When Ga3AlP2Sb2 (P3m1) (-2% uniaxial strain parallel to [11-20]) is calculated with r2SCAN, the DOS within ~0.2 eV of E_F is 0.020 states/eV per atom, the strain energy is 3.301 meV atom⁻¹ and the tension-positive uniaxial stress is -2.204 GPa.
We ran r2SCAN on KBiSeTe (R3m) and found that its average electron effective mass is 0.18 m₀.